[RPBE] interstitial B in the coincidence interface of θ-CuAl2(001), terminated by Al, with WC-type TaN(0001), terminated by Ta, Γ = 1/1.08 atoms/nm², 3:15 interface supercell, twisted by 15°, TaN lattice strained 0.1% and -3.7% (remark: the same calculation in r2SCAN missed its lab check; an idealized interface, with no sites tried inside the TaN; the fracture surfaces are metastable; may depend strongly on the coverage; the conductor would break within itself first): effect of solute on work of separation, per solute atom, Rice-Wang (positive = cohesion-enhancing, negative = embrittling), CuAl2-side fracture surface carrying the solute = -0.46 eV
[PBEsol] orthorhombic titanium silicide (TiSi2) (Fddd), Ru randomly substituted for Ti, Ti-site fraction 19%, overall site fraction 6.2/100: shortest Ru–Ru distance = 3.15 angstrom, d_min(Ru–Ti) = 3.06 angstrom, d_min(Ru–Si) = 2.44 angstrom, shortest Ti–Ti distance = 3.10 angstrom, d_min(Ti–Si) = 2.48 angstrom, shortest Si–Si distance = 2.44 angstrom
[r²SCAN+rVV10//rev-vdW-DF2] W(CH3) on silicon-terminated tetragonal WSi2(112) with a pre-existing CH coverage of 4.8 per nm², surface cell area 1.24 nm² (remark: the same calculation in rev-vdW-DF2 missed its lab check on clean surfaces; the surface itself rearranges): formation energy, ΔE_form, using solid W, CH4 gas and H2 gas as references = 0.86 eV, ΔE_ads relative to the clean surface (positive = weaker adsorption) = -0.10 eV
[HISS] N on O's site near the interface of amorphous Al2O3 on amorphous InGaZn4O7, 2.2 Å into the amorphous InGaZn4O7 from interface 1 (remark: one site in one model; a metastable level in HSE06; includes a wider rearrangement of the stack; the same calculation in HSE06 missed its lab check): Et − Ev (+4/+3), a-InGaZn4O7 = 2.40 eV, Et − Ev (+3/+2), a-InGaZn4O7 = 1.49 eV
[ωB97M-V/C-PCM//B3LYP-D4] scission of the Si-N bond of Si(OH)2F-NHSiH3 (a Si3N4 model cluster) by H2F3⁻ in aqueous solution, 3 extra explicit H2O, [etchant] = 1 M, associative pathway (remark: this method missed its lab check; ωB97M-V's Si-N barriers are far below those from measured etch rates): effective activation Gibbs energy at 25 °C (maximum rise above the lowest preceding minimum, reactants included) = 51.0 kJ/mol, log10 of the Eyring rate constant per bond (s⁻¹) at 25 °C and 1 M etchant = 3.9
[HSE06 on r²SCAN+rVV10 geometries] monoclinic (P21/c) ZrO2 with Al on 12.5% of the cation sites and W on 6.25% of the cation sites, stress-free, one quasi-random Zr26Al4W2O64 cell (remark: not checked against measurements): calculated band-gap energy (counting any defect levels) = 4.07 eV
[HSE06] cubic C (Fd-3m), aluminum on a lattice site adjacent to beryllium on a lattice site (Al_C–Be_C), charge +1, spin 1, about C3v symmetry, nucleus: C with 3 C at 1.50 to 1.52 Å and 1 Al at 1.96 Å, with the most spin, mean of 3 alike: ¹³C Fermi contact term a = 36.6 MHz, dipolar ¹³C hyperfine coupling constant T (A∥ = a_iso + 2T) = 19.1 MHz, N↑ − N↓ in the atom's Voronoi cell = 0.327 electrons, s-orbital spin population in the atom's PAW sphere = 0.017 electrons, net p-electron spin within the atom's projector augmented-wave sphere = 0.208 electrons
[HSE06] c-Si, indium on a lattice site adjacent to tellurium on a lattice site (In_Si–Te_Si), lowest formation energy configuration for each q (remark: a charge isn't stable at this strain): strain-induced change in formation energy of the defect in charge state 0, most favourable orientation, (001) biaxial strain of -2% = 300 meV, strain-induced change in formation energy of the defect in charge state 0, most favourable orientation, (001) biaxial strain of +2% = -405 meV
[PBEsol ΔSCF on r²SCAN+rVV10 geometries] bare monoclinic HfO2(001), F atom (in C5HF6O2; bonded to C; F-C 1.35 Å; one of 3 alike) of reacted hexafluoroacetylacetone (enol) (split into C5HF6O2 (on Hf and O) and H (on O)), coverage 0.95 per nm² (remark: not checked against measurements; the surface is metastable, as it has a lower form; other products may be lower): core-level F 1s binding-energy shift relative to F bonded to C in gaseous Hhfac, a mean over 3 such atoms = -1.84 eV
[TASK] an O vacancy near the interface of amorphous Al2O3 on β-Ga2O3(-201), 1.4 Å into the amorphous Al2O3 from interface 1 (remark: one site in one model; a lower structure may be missing; the same calculation in HSE06 missed its lab check): (+2/0) charge-state transition level above the valence-band edge of β-Ga2O3 = 3.24 eV
[r2SCAN] amorphous indium-gallium oxide (2:1 In:Ga), O atom (bonded to 2 In and 1 Ga; 2.77 Å from the defect) at an O vacancy (charge +2; the missing O was bonded to 3 In and 1 Ga; nearest metals In at 2.4 Å, Ga at 2.5 Å, In at 2.5 Å, In at 2.6 Å and Ga at 3.3 Å) (remark: such values missed their lab check; a learned potential made the glass; includes a lasting rearrangement of the glass): ¹⁷O quadrupole coupling constant (C_Q) = 3.94 MHz, asymmetry parameter η of the electric field gradient tensor = 0.50
[PBEsol] ZrN (Fm-3m), under a constant hydrostatic tension of 2 GPa, in shear on (110) along [1-10], other stresses relaxed, stress and strain counted from the hydrostatic state (remark: not checked against measurements; in r2SCAN an instability sets in before the peak): ideal shear strength (first maximum of the true stress) = 26.5 GPa, engineering shear strain γ at the ideal shear strength = 17.5 %
[rev-vdW-DF2] C_i in the subsurface of the TiN(100) face, 1.4 C/nm², most stable site at a depth of 2.15–4.3 Å (remark: this method missed its lab check on pure metals; a host atom moved far off its site): carbon absorption energy from CH4 gas with release of 2 H2 to the gas phase (positive = endothermic) = 5.96 eV
[binary-encounter-Bethe (BEB) theory on G0W0 levels//ωB97X-D3(BJ)] gaseous HfCl2I, name: dichloroiodohafnium (remark: not checked against measurements): electron-impact total ionization cross section (TICS) at 50 eV = 16.4 Å², electron-impact total ionization cross section (TICS) at 70 eV = 16.5 Å², electron-impact total ionization cross section (TICS) at 100 eV = 15.5 Å², electron-impact total ionization cross section (TICS) at 200 eV = 11.6 Å², electron-impact total ionization cross section (TICS) at 500 eV = 6.55 Å², electron-impact total ionization cross section (TICS) at 1000 eV = 3.91 Å²
[r²SCAN with semicore states] amorphous phase of In-Ga-Zn-O with 4:1:1 cation stoichiometry, O atom (bonded to 2 In and 1 Ga at 1.84 to 2.06 Å), melt-quench model no. 6, without defects (remark: such values missed their lab check; a learned potential made the glass): ¹⁷O quadrupole coupling constant (C_Q) = 5.28 MHz
[HSE06] β-SiC, magnesium at the silicon position (Mg_Si), 3C polytype, charge 0, spin 1, about C3v symmetry, nucleus: Mg with 4 C at 2.04 to 2.14 Å, part of the defect, 2.13 Å from the atom with the most spin: magnesium-25 quadrupole coupling constant eQV_zz/h = -17.9 MHz, ηQ = 0.00, N↑ − N↓ in the atom's Voronoi cell = 0.099 electrons, s-orbital spin population in the atom's PAW sphere = -0.008 electrons, net p-electron spin within the atom's projector augmented-wave sphere = 0.036 electrons, atomic d spin population ρd (PAW sphere) = 0.014 electrons
[ωB97X-D3(BJ)] Sc(N(CH3)2)2(SiH3) + HN(CH3)2 product channel of the gas-phase Sc(N(CH3)2)3 + SiH4 reaction: Sc-Si bond length in the first product (bond formed by the reaction) = 2.76 angstrom, Mayer bond order of the new Sc-Si bond in the first product = 0.84, Hirshfeld atomic charge of scandium in product 1 = 0.63 e, H-N bond length in the second product (bond formed by the reaction) = 1.01 angstrom, H-N Mayer BO (bond formed, product 2) = 0.98
[harmonic transition-state theory on rev-vdW-DF2] RhCl(PF3)2(a) → RhCl(PF3)(a) + PF3(a) on zinc-precovered rhodium (111) at 15.9 Zn nm⁻², surface cell area 1.57 nm² (remark: this method missed its lab check on clean surfaces' barriers; no saddle was found on the path; may be too fast, as any rise to the separated fragments isn't counted): log₁₀ of the surface reaction probability per collision from the gas phase at 300 °C = 0.0
[HSE06-D3(BJ)//r²SCAN+rVV10] hydrogen-passivated Ge(100)-2×1 surface with one hydrogen atom on each dimer atom, etch step (*Ge)2(*GeH)Ge(OH) + H2O(g) + NH3(g) → (*Ge)2Ge(OH)2 + *GeH2 + NH3(g) (H2O breaking the Ge-Ge dimer bond, with NH3 as the proton's relay), 1.28 nm² surface cell (remark: its k-points omit Γ, so the gap may be too wide; other bonds change too): calculated HOMO–LUMO gap of the thin slab after the step (including surface states, any gaseous product removed) = 1.83 eV, E_HOMO − E_vac of the slab (after the step, any gaseous product desorbed) = -4.98 eV, position of the slab's lowest empty electronic level after the step and loss of any gaseous product (vacuum level set to zero) = -3.15 eV
[RPBE//r²SCAN+rVV10] rearranged bare β-Si3N4(0001) after chlorine adsorption to a coverage of 2.7 nm⁻², 1.50 nm² surface cell (remark: a rebuilt layer, which a real surface needn't reach): change in vacuum level on surface modification, aligned to the potential in the slab interior = 0.24 eV
[HSE06] ordered Hf0.5Zr0.5O2 (Pc), gallium at the hafnium position adjacent to titanium at the hafnium position (Ga_Hf–Ti_Hf), polar orthorhombic phase, Hf and Zr in alternate (001) planes, charge 0, spin 1/2, about C1 symmetry, nucleus: O with 1 Ti at 1.85 Å and 1 Zr at 2.18 Å, with the most spin (remark: a lower, rearranged state exists): net p-electron spin within the atom's projector augmented-wave sphere = 0.440 electrons
[r2SCAN] amorphous Ga-Zn oxide (Ga:Zn = 2:1), metal atom (of those within 4 Å) whose 1s level changes most at an O vacancy (charge +2) (remark: such values missed their lab check; a learned potential made the glass; some sites include a lasting rearrangement of the glass): absolute ⁷¹Ga C_Q (mean of 22 sites where that metal is Ga) = 26.9 MHz, minimum absolute ⁷¹Ga quadrupolar coupling constant C_Q among 22 sites where that atom is Ga = 13.3 MHz, maximum absolute ⁷¹Ga quadrupolar coupling constant C_Q among 22 sites where that atom is Ga = 56.8 MHz, 1σ spread in the absolute ⁷¹Ga quadrupole coupling constant C_Q across 22 sites where the atom is Ga = 10.7 MHz
[TASK on r²SCAN geometries] 4H-SiC (P63mc) with Mn on 1.56% of the Si sites (7.6×10²⁰ cm⁻³), periodic array of neutral dopants, site beside 4 C (quasi-cubic), at the undoped r2SCAN lattice, site symmetry 3m, no spin-orbit coupling (remark: not checked against measurements; another form is close in energy, and other methods may prefer it): ΔE_VBM (doped minus undoped, host cores aligned) = -0.067 eV, Bloch spectral weight of the VB edge = 86 %, Mn character of the VBM = 1.3 %, VB edge exchange splitting (minority spin minus majority spin) = 0.033 eV, ΔE_CBM (doped minus undoped, host cores aligned) = -0.003 eV, spectral weight retained by the conduction band edge = 79 %
[optB86b-vdW on r²SCAN geometries] cubic niobium carbide (NbC) (Fm-3m), platinum diffusion by exchange with a vacancy, Nb-substitutional, in a pair with V_Nb, rich limits at Δμi = 0 or zero vacancy formation energy, whichever is reached first, without other compounds (remark: the same calculation in r2SCAN missed its lab check; diffusion in real samples may be far faster): activation energy of diffusion with equilibrium vacancies, Nb-rich = 7.03 eV, activation energy of diffusion with equilibrium vacancies, C-rich = 6.91 eV